{"formula": "SiHCl3 adsorbed on Si-terminated tetragonal WSi2(112)", "xc": "r²SCAN+rVV10//rev-vdW-DF2", "remark": "the same calculation in rev-vdW-DF2 missed its lab check", "E_ads (negative if bound) [eV]": -0.41, "ΔE_form with HCl, SiH4 and H2 gases as the energy reference [eV]": -2.95}
{"formula": "F/Si(100) adatom system (clean substrate, p(2×2) asymmetric-dimer model)", "case": "at an adsorbate coverage of 0.85 per square nanometre", "xc": "ωB97M-V//r²SCAN+rVV10", "remark": "the same calculation in r2SCAN+rVV10 missed its lab check", "adsorption energy E_ads (negative = exothermic) [eV]": -5.55, "ΔE_ads relative to ½ F2(g) [eV]": -4.74}
{"formula": "SiMe3Cl adsorbed on bare α-Al2O3(0001)", "case": "adsorbed as the whole molecule, 0.73 per square nanometre", "xc": "ωB97M-V//r²SCAN+rVV10", "remark": "not checked against measurements; at best metastable, as a reacted form is lower in r2SCAN+rVV10", "adsorption energy E_ads (negative = exothermic) [eV]": -1.15}
{"formula": "NbCl5 adsorbed on Ru(0001), with a quarter layer of O in hcp hollows (2×2)", "case": "coverage 0.99 per nm², intact", "xc": "r²SCAN+rVV10", "remark": "not checked against measurements", "adsorption energy E_ads (negative = exothermic) [eV]": -3.39}
{"formula": "WCl5 on rutile TiO2(110) with a chlorinated surface of 2.6 terminal and 2.6 bridging Cl per nm²", "case": "adsorbed as the whole molecule, 0.87 per square nanometre", "xc": "HSE06-D3//r²SCAN+rVV10", "remark": "not checked against measurements; the gap nearly closes, so it's sensitive to the cell and method; depends on the slab's thickness", "adsorption energy E_ads (negative = exothermic) [eV]": -1.52}
{"formula": "RhCp(CO)2 adsorbed on Rh(111) precovered with 3.8 NH per nm²", "case": "slab cell with a surface area of 1.57 nm²", "xc": "rev-vdW-DF2", "remark": "this method missed its lab check on clean surfaces", "E_ads (negative if bound) [eV]": -2.87}
{"formula": "adsorption system of TiBr4 on hydroxylated ZrO2(-111) (monoclinic phase), 4.5 bridging OH nm^-2", "case": "adsorbed as the whole molecule, 0.75 per square nanometre", "xc": "ωB97M-V//r²SCAN+rVV10", "remark": "not checked against measurements; a bond of the surface opens", "adsorption energy E_ads (negative = exothermic) [eV]": -3.02}
{"formula": "SiF4/Cu2O(111), clean surface", "case": "adsorbed as the whole molecule, 0.81 per square nanometre", "xc": "rev-vdW-DF2//r²SCAN+rVV10", "remark": "not checked against measurements; distant slab atoms move, so it may depend on the cell's size; the surface is metastable, as it has a lower form", "adsorption energy E_ads (negative = exothermic) [eV]": -0.61}
{"formula": "Si2Cl6 adsorbed on bare CoSi2(111), ending in a Si-Co-Si trilayer", "case": "coverage 0.91 per nm², intact", "xc": "r²SCAN+rVV10", "remark": "not checked against measurements; at best metastable, as a reacted form is lower in r2SCAN+rVV10", "adsorption energy E_ads (negative = exothermic) [eV]": -0.50}
{"formula": "adsorbed TaI4 on Al-terminated Al3Ta(110)", "xc": "RPBE//rev-vdW-DF2", "remark": "the same calculation in rev-vdW-DF2 missed its lab check", "E_ads (negative if bound) [eV]": -1.96, "formation energy with Ta(s), HI(g) and H2(g) as reference states [eV]": -4.13}
{"formula": "cyclo-C(CH3)CH2CH2CH2CH2CH_ads at the Mo(110) surface", "xc": "optB88-vdW//rev-vdW-DF2", "remark": "the same calculation in rev-vdW-DF2 missed its lab check", "E_ads (negative if bound) [eV]": -1.42, "E_f (vs. CH4(g), H2(g)) [eV]": 4.25}
{"formula": "OH adsorbed on fluorinated rutile SnO2(110), with 4.7 terminal F and 4.7 bridging F per nm²", "case": "coverage 0.78 per nm², intact", "xc": "rev-vdW-DF2//r²SCAN+rVV10", "remark": "not checked against measurements; depends on the slab's thickness", "adsorption energy E_ads (negative = exothermic) [eV]": -0.52}
{"formula": "CH3CH2CH2CH3 adsorbate on the Si termination of hexagonal MoSi2(10-11)", "xc": "r²SCAN+rVV10//rev-vdW-DF2", "remark": "the same calculation in rev-vdW-DF2 missed its lab check", "E_ads (negative if bound) [eV]": -0.39, "E_f (vs. CH4(g), H2(g)) [eV]": 1.82}
{"formula": "BH3 on a free-standing MoS2 monolayer", "case": "adsorbed as the whole molecule, 0.72 per square nanometre", "xc": "r²SCAN+rVV10", "remark": "not checked against measurements; counts from the monomer, though the vapour can be largely dimers", "adsorption energy E_ads (negative = exothermic) [eV]": -0.80}
{"formula": "N2H4 adsorbed on α-cristobalite SiO2(101) with 4.9 Si-CH3 per nm²", "case": "coverage 0.61 per nm², intact", "xc": "HSE06-D3//r²SCAN+rVV10", "remark": "not checked against measurements", "adsorption energy E_ads (negative = exothermic) [eV]": -0.36}
{"formula": "Ru(CO)4 adsorbed on Ru/Si-terminated CsCl-type RuSi(110)", "xc": "optB88-vdW//rev-vdW-DF2", "remark": "the same calculation in rev-vdW-DF2 missed its lab check", "E_ads (negative if bound) [eV]": -3.24, "energy of formation from Ru(s), CH4(g), H2O(g) and H2(g) [eV]": 5.33}
{"formula": "O2 adsorbed on Si0.5Ge0.5(100)-(2×1), with one H on each dimer atom", "case": "coverage 0.82 per nm², intact", "xc": "ωB97M-V//r²SCAN+rVV10", "remark": "not checked against measurements; one random arrangement of the alloy; at best metastable, as a reacted form is lower in r2SCAN+rVV10; a bond of the surface opens", "adsorption energy E_ads (negative = exothermic) [eV]": -0.20}
{"formula": "AlClF2 adsorbed on the Al/Ni-terminated NiAl(110) surface", "xc": "rev-vdW-DF2", "remark": "this method missed its lab check", "E_ads (negative if bound) [eV]": -1.90, "energy of formation from Al(s), HCl(g), HF(g) and H2(g) [eV]": -5.39}
{"formula": "Sn(NMe2)4 adsorbed on bare Co(0001)", "case": "adsorbed as the whole molecule, 0.68 per square nanometre", "xc": "r²SCAN+rVV10", "remark": "this method missed its lab check; at best metastable, as a reacted form is lower in r2SCAN+rVV10", "adsorption energy E_ads (negative = exothermic) [eV]": -2.48}
{"formula": "dicobalt hexacarbonyl tert-butylacetylene adsorbed on β-Si3N4(0001) with 6.0 NH2 and 6.0 NH per nm²", "case": "adsorbed as the whole molecule, 0.67 per square nanometre", "xc": "ωB97M-V//r²SCAN+rVV10", "remark": "not checked against measurements", "adsorption energy E_ads (negative = exothermic) [eV]": -0.92}
{"formula": "cyclo[CH2CH2CH2CH2CH2CH2] adsorbed on Al-terminated γ-TiAl(110)", "xc": "r²SCAN+rVV10//rev-vdW-DF2", "remark": "the same calculation in rev-vdW-DF2 missed its lab check; the slab's lower magnetic state isn't used", "E_ads (negative if bound) [eV]": -0.37, "E_f (vs. CH4(g), H2(g)) [eV]": 3.98}
{"formula": "SiCl2/ScSi(010) (Sc/Si-terminated, axis convention c < a < b)", "xc": "r²SCAN+rVV10//rev-vdW-DF2", "remark": "the same calculation in rev-vdW-DF2 missed its lab check", "E_ads (negative if bound) [eV]": -3.43, "ΔE_form with HCl, SiH4 and H2 gases as the energy reference [eV]": -3.34}
{"formula": "oxygen adatom on a clean iridium (111) surface", "case": "at an adsorbate coverage of 0.98 per square nanometre", "xc": "vdW-DF2", "remark": "the same calculation in r2SCAN+rVV10 missed its lab check", "adsorption energy E_ads (negative = exothermic) [eV]": -4.48, "ΔE_ads relative to ½ O2(g) [eV]": -1.78}
{"formula": "TiCl4 adsorbed on the Cl-precovered Si-terminated C54-TiSi2(111) surface (10.3 Cl/nm²)", "case": "slab cell with a surface area of 1.36 nm²", "xc": "RPBE//rev-vdW-DF2", "remark": "the same calculation in rev-vdW-DF2 missed its lab check on clean surfaces; the surface itself rearranges; the layer rearranges into a lower form than its reference; it may split as it lands; may include a further rebuilding of the surface", "E_ads (negative if bound) [eV]": 0.29}